Computed values

YLiSe2 (P-3m1) by PBEsol → static permittivity 19.3
CaScLi2Ga2 (P-3m1), +1.5% biaxial strain in the (0001) plane by PET-OMat-S (machine-learned potential) → energy relative to the unstrained cell 2.968 meV/atom, mean in-plane stress, positive in tension 1.470 GPa
Hf₃Sb (Pm-3m) by PBEsol → lowest optical phonon at the zone centre (negative if imaginary) 127.9 cm⁻¹
Al₅As₃O₃ (Pmm2) by HSE06 → mean electron mass 0.26 m_e
ordered Ti₀.₅Hf₀.₅Ga₃ (P4/mmm), lattice parameters set to ScHfGa₆ values by HSE06 (remark: doubtful) → density of states within about 0.2 eV of the Fermi level 0.423 states/eV per atom
CaPb₄Te₅ (I4/mmm) by LDA → calculated band gap 0.95 eV
CuSbSe (Pnma) by r2SCAN → lowest optical phonon at the zone centre (negative if imaginary) 30.35 cm⁻¹, mean lattice thermal conductivity at 300 K 5.702 W/(m K), mean lattice thermal conductivity at 300 K with a single isotope of each element 5.738 W/(m K)
Mn4ZnAl (Cmmm) by PET-OMat-S (machine-learned potential) → energy of formation -0.14 eV/atom